PbIrNaH6 in F-43m
functional: r²SCAN
net magnetic moment: 0.00 μB/atom